Compound	Space group	Theory	Calculated band gap [eV]
LaGaSe2	Cm	HSE06	0.95
NaAgMoBr6	P-31c	HSE06	0.90